Calculated properties

Within r2SCAN ΔSCF, an O atom (neighbours Ga at 1.89 Å (which has 5 O), Ga at 2.05 Å (5 O), Ga at 2.07 Å (4 O), Ga at 2.16 Å (5 O); 3.45 Å from the defect) at an O vacancy (charge +2; the missing O was bonded to 3 Ga; nearest metals Ga at 2.4 Å, Ga at 2.5 Å, Ga at 2.6 Å, Ga at 3.5 Å and Ga at 3.5 Å) in non-crystalline Ga2O3 (remark: not checked against measurements; a learned potential made the glass; includes a lasting rearrangement of the glass; without the cell's charged background, about 0.2 eV higher per unit of positive charge) is found to have a ΔBE(O 1s) relative to the O mean in the defect-free film of 0.00 eV.
Within HSE06, a missing O atom next to Hf-site Zr in monoclinic hafnium oxide (on O bonded to 4 Hf at 2.20 Å on average, magnetization 0 μB per cell at charge 0 and 1 μB per cell at charge -1) (remark: the host also self-traps holes; such energies were too low in their lab check) is found to have a vertical luminescence energy for valence-band hole capture, initial defect charge -1 of 4.36 eV.
the reaction Mo(PhMe)2(g) + 7 chd(g) → Mo(s) + 28/3 C6H6(g) + 8 H2(g) (chd: 1,3-cyclohexadiene) was studied in r2SCAN+rVV10//rev-vdW-DF2 (remark: this method missed its lab check, putting depositions too far uphill), where its ΔE_elec of reaction equals -1.02 eV, its reaction Gibbs energy at 200 °C with all gaseous species at partial pressures of 1 bar equals -7.91 eV, its reaction Gibbs energy at 300 °C with all gaseous species at partial pressures of 1 bar equals -9.01 eV and its reaction Gibbs energy at 400 °C with all gaseous species at partial pressures of 1 bar equals -10.14 eV.
Within HSE06, N_O in amorphous In-Ga-Zn-O (In:Ga:Zn = 3:1:2) (on a fourfold-coordinated O site with In neighbors at 2.10, 2.18, 2.21 and 2.27 Å in the defect-free host) (remark: a learned potential made the glass; not checked against measurements, and a related check on crystals missed; a single hole may be bound too weakly; one site in one model) is found to have a charge-state transition level (0/−) under the CBM of 0.82 eV and a charge-state transition level (0/−) referenced to the VBM of 1.41 eV.
An O atom (neighbours In at 2.10 Å (which has 5 O), In at 2.10 Å (5 O), In at 2.19 Å (5 O), In at 2.60 Å (6 O)) in non-crystalline In–Ga–Zn oxide with [In]:[Ga]:[Zn] = 5:1:6 (quenched, defect-free, sample ID 1, 1 eV broadening applied, energy calibrant: measured ZnO peak) was studied in r2SCAN with half a core hole (remark: such values missed their lab check; a learned potential made the glass), where its oxygen K-edge XAS onset (0.25 Mb cross-section threshold) equals 531.16 eV, its absorption-weighted mean photon energy ⟨E⟩ at the O K edge from 528 to 548 eV equals 538.50 eV, its X-ray absorption peak energy E_p (O K edge, 1st of 4 peaks) equals 533.0 eV, its photon energy of O K-edge absorption peak 2 of 4 equals 537.7 eV, its O K-edge photoabsorption peak location (no. 3 of 4) equals 539.7 eV and its position of the 4th of 4 absorption peaks at the O K edge equals 542.5 eV.
Within harmonic transition-state theory on RPBE//rev-vdW-DF2, the reaction Ru(cymene)(chd)* → Ru(cyclo[CH2CHCHCHCHCH])(cymene)* + H* on Ru(0001) precovered with 5.0 H per nm² (1.59 nm² cell, chd: 1,3-cyclohexadiene, cymene: p-cymene) (remark: the search may have missed a lower arrangement of the layer; may be too fast, as any rise to the separated fragments isn't counted; the reactant is unbound in this method, so this means little) is found to have a log10 of the rate constant of the forward reaction in s⁻¹ at 200 °C of 13.0, a log10 of the rate constant of the forward reaction in s⁻¹ at 300 °C of 13.1 and a log10 of the rate constant of the forward reaction in s⁻¹ at 400 °C of 13.1.
Within r²SCAN, an interstitial Au atom in sapphire (alumina) (M_tot = 0 μ_B at q = +3, M_tot = 1 μ_B at q = +2, metastable state at q = +2) (remark: the same atoms are lower as another defect; such energies were too low in their lab check) is found to have a vertical photoluminescence energy for electron capture at charge +3 of 4.64 eV, a vertical electron photoionization energy of the defect in charge state +2 of 6.78 eV, a vertical luminescence energy for valence-band hole capture, initial defect charge +2 of 0.37 eV and a vertical optical transition energy for hole ionization at q = +3 of 2.51 eV.
gaseous Co(CO)(NO)(N2)⁻ (doublet, anion of: carbonyl(dinitrogen)(nitrosyl)cobalt) was studied in ωB97X-D3(BJ), where its Hirshfeld spin population on the nitrosyl ligand equals 1.35 and its Hirshfeld spin population on the dinitrogen ligand equals 0.25.
W-vacancy-assisted migration of W-site Si in tungsten (path: the lowest for long-range travel) was studied in GGA-PBEsol (remark: this method missed its lab check), where its lowest principal component of the activation elastic dipole tensor, transition state minus the orientation average of the ground state (positive if the crystal expands) equals -6.0 eV, its intermediate principal value of the saddle-point elastic dipole tensor relative to the orientation-averaged ground state (positive = expansive) equals 3.1 eV and its largest principal value of the saddle-point elastic dipole tensor relative to the orientationally averaged ground-state dipole tensor (positive for lattice expansion) equals 3.1 eV.
the exchange reaction WOF4(g) + AlH3(g) → WH(O)F3(g) + AlH2F(g) was studied in ωB97X-D3(BJ), where its d(W-F) for the reacting bond of reactant 1 equals 1.85 Å, its MBO of the reacting W–F bond in reactant 1 equals 1.02, its Hirshfeld partial charge on the W atom of the first reactant equals 1.01 e, its internuclear distance of the reacting Al–H bond in the second reactant equals 1.59 Å, its Mayer bond order in reactant 2 of the Al–H bond involved in the reaction equals 0.95 and its aluminum partial charge in reactant 2 (Hirshfeld scheme) equals 0.49 e.
Within HSE06 (relaxed in HSE06), an interstitial N2 molecule in amorphous In-Ga oxide (In:Ga = 1:5) (at a site beside a void where it rests at charge 0 as an N2 molecule, with N bonded to no metal, and N bonded to no metal, Fermi level at the conduction band minimum, against N2 gas) (remark: a learned potential made the glass; not checked against measurements; without dispersion; one site in one model) is found to have a charged-state formation energy (q = 0) of 1.40 eV.
the reaction I2* → 2 I* on N-terminated ε-TaN(10-11) was studied in rev-vdW-DF2 (remark: this method missed its lab check; no saddle, as the path falls straight to the products; a reactant or product has no intact minimum), where its apparent barrier along the proposed path, referenced to the gas-phase reactant equals -2.60 eV.
LiAg2Ge (space group Fm-3m) was studied in PBEsol + Boltzmann transport (remark: the same calculation in r2SCAN missed its lab check), where its electron-phonon resistivity ρ_e-ph at T = 295 K equals 11.4 μΩ cm, its electron-phonon resistivity ρ_e-ph at T = 373 K equals 14.5 μΩ cm and its electron-phonon resistivity ρ_e-ph at T = 673 K equals 26.5 μΩ cm.
solid-state W(C6H6)2 (molecular crystal, space group Pa-3, 4 formula units per primitive cell, hypothetical packing copied from the Cr analogue) was studied in rev-vdW-DF2 (remark: this method missed its lab check on differences between like compounds; the crystal wasn't fully relaxed; this functional's sublimation energies depend on the pseudopotentials), where its static energy of sublimation ΔE_sub, phonons and molecular vibrations excluded equals 101.2 kJ mol⁻¹, its latent heat of sublimation at 298 K equals 96.3 kJ mol⁻¹, its ΔE (crystal → unrelaxed gas-phase molecules) equals 102.4 kJ mol⁻¹ and its conformational energy change from the in-crystal to the relaxed gas-phase geometry equals -1.2 kJ mol⁻¹.
the gas-phase ion-pair formation e⁻ + S2Cl2 → SCl⁺ + SCl⁻ + e⁻ (parent molecule: disulfur dichloride) was studied in ωB97M-V//ωB97X-D3(BJ) (remark: not checked against measurements), where its 0 K thermochemical threshold energy equals 9.73 eV.
Within transition-state theory on r2SCAN+rVV10, 3-hexyne adsorbed on Cu2O(100) with 5.6 bridging OH per nm² (a model of copper's native oxide) (1.43 nm² cell) (remark: not checked against measurements) is found to have an activation energy for molecular desorption from the Arrhenius equation at 250 °C of 0.70 eV, a log10(A_des / s⁻¹) for molecular desorption at 250 °C of 16.8, a log10 of the rate coefficient for molecular desorption in s⁻¹ at 150 °C of 8.4, a log10 of the rate coefficient for molecular desorption in s⁻¹ at 250 °C of 10.1, a log10 of the rate coefficient for molecular desorption in s⁻¹ at 350 °C of 11.1 and a log10 of the rate coefficient for molecular desorption in s⁻¹ at 450 °C of 11.9.
Within LDA, antipolar orthorhombic (Pbca) ZrO2 (clamped to the polar phase's (001) plane at -2% biaxial strain, in its own lowest orientation) (remark: not checked against measurements) is found to have a ΔE vs. polar Pca21 film of -43.2 meV per formula unit.
Within B2GP-PLYP-D3(BJ)//ωB97X-D3(BJ), the unimolecular decomposition of IrOCl4(g) to IrOCl3(g) and Cl(g) (remark: not checked against measurements) is found to have a bond dissociation energy (BDE) at 0 K of 1.29 eV.
An O atom (bonded to 1 In and 2 Zn; 2.55 Å from the defect) at interstitial H (charge +1; as a hydroxyl; nearest metals Zn at 2.4 Å, Zn at 2.5 Å, In at 2.8 Å, Ga at 3.0 Å and In at 3.1 Å) in non-crystalline In–Ga–Zn oxide with [In]:[Ga]:[Zn] = 2:1:2 was studied in LAK on r2SCAN geometries (remark: such values missed their lab check; a learned potential made the glass; the sign means little, as η is near 1), where its ¹⁷O QCC (C_Q) equals -3.07 MHz.
An O atom (bonded to 4 In; 3.00 Å from the defect) at interstitial H (charge -1; as H on metal; nearest metals In at 1.9 Å, In at 2.0 Å, In at 2.8 Å, In at 2.8 Å and In at 3.1 Å) in non-crystalline In2O3 was studied in r²SCAN (remark: such values missed their lab check; a learned potential made the glass; usually not the lowest form at this charge; includes a lasting rearrangement of the glass), where its ¹⁷O QCC (C_Q) equals -2.70 MHz and its EFG tensor asymmetry equals 0.72.
the gas-phase dissociative electron attachment e⁻ + MoCpMe2 → MoCpMe + CH3⁻ was studied in ωB97M-V//ωB97X-D3(BJ) (remark: not checked against measurements; a ground state's spin is unsure), where its 0 K thermochemical threshold energy equals 2.31 eV.
Within PBEsol on HSE06 geometries, N-site C next to N-site C in beta-silicon nitride (space group P63/m) (charge -1, spin 1/2, on the N site with 3 Si at a mean 1.73 Å and the N site with 3 Si at a mean 1.73 Å, about C3h symmetry, nucleus: Si with 4 N at 1.70 to 1.74 Å, 4.3 Å from the atom with the most spin, mean of 3 alike) (remark: this charge is never the stable one) is found to have a N↑ − N↓ in the atom's Voronoi cell of -0.001 electrons.
Within r²SCAN, interstitial F in the Σ5 (210)[001] symmetric tilt GB of the L1_2 phase Al3Sc (most energetically favourable interstice, solute density of one atom per 1.12 nm²) (remark: not checked against measurements) is found to have an E_seg relative to a bulk Al3Sc interstitial site (negative = bound) of -1.07 eV.
A Zn atom (with a share of the trapped electrons; neighbours O at 1.92 and 1.93 Å; nearest metal In at 2.51 Å; 4.99 Å from the defect) at interstitial H (charge -1; as a hydroxyl; nearest metals Ga at 2.4 Å, In at 2.5 Å, Zn at 2.7 Å, In at 2.9 Å and In at 3.0 Å) in reduced-density amorphous InGaZnO4 (ρ = 4.75 g cm⁻³) was studied in r²SCAN (remark: not checked against measurements; a learned potential made the glass; metals trap two of the electrons, and in HSE06 such forms are almost never as stable as charge +1; without the cell's charged background, about 0.2 eV higher per unit of positive charge; with the core hole its sign may differ), where its initial-state Zn 1s core-level binding energy shift relative to the Zn average in the defect-free film equals 0.72 eV and its initial-state Zn 1s core-level binding energy shift relative to the same atom in the defect-free structure equals 0.83 eV.